a tunnelling model on HSE06+SOC predicts that an amorphous Ti0.33(Si,Ge)0.67 contact on Si0.5Ge0.5 (sample 4) with As in place of the plane-2 Si atom at site 3 (adjacent to 1 Ti, 3 Ge and 1 Si) has a log₁₀[ρc/(Ω cm²)] of -9.25.
BEEF-vdW (VASP) predicts that oxygen on a monolayer of Ru on Re(0001), after 1.37 L of O2 at 350 K has an adsorption energy E_ads of the final O adatoms of -2.08 eV and an integral adsorption energy per O atom of -2.56 eV.
r2SCAN (VASP, relaxed) gives the S-doped a-Ti0.50Si0.50/Si contact (sample 1, dopant on Si site 1 in the film, coordination 4 Ti + 1 Si) an E_seg (bulk → site) of -2.65 eV, an electron Schottky barrier shift ΔφBn of 0.085 eV and a volume change on adding the dopant of -1.75 Å³.
r2SCAN (our DFT code, on VASP's structure, k points: 4) predicts that sample 1 of Si0.5Ge0.5 contacted by amorphous Ni0.50(Si,Ge)0.50 with the Si atom at site 2 of plane 2 (adjacent to 2 Ge and 2 Si) replaced by Ga has an E_seg (bulk → site) of -0.35 eV and an electron Schottky barrier shift ΔφBn of 0.234 eV.
CCSD(T) at the basis limit predicts that the insertion of BF into H3Si-SiH2CH3 has an activation barrier for insertion of 105.75 kJ mol⁻¹ and a product energy relative to separated reactants of -135.13 kJ mol⁻¹.
r2SCAN (VASP, on a learned potential's structure, cutoff ev: 450, mesh ang: 32, semicore: True) predicts that the H-segregated Σ13(134) tungsten grain boundary (interstitial position 2) has a segregation energy per point defect of -0.97 eV and a specific grain-boundary energy of 1.94 J m⁻².
LDA (CP2K, unrelaxed, basis: double-ζ polarised, grid ry: 600, mesh ang: 28, reach ang: 12, transmission mesh ang: 130) gives a (11-23) grain-boundary interface in ruthenium a resistance-area product of 0.65 fΩ m².
CCSD(T) at the basis limit gives H3Si-SiH3 bond activation by insertion of CF2 an activation barrier for insertion of 59.85 kJ mol⁻¹, a product energy relative to separated reactants of -191.73 kJ mol⁻¹ and a singlet–triplet splitting of the attacking species of 242.27 kJ mol⁻¹.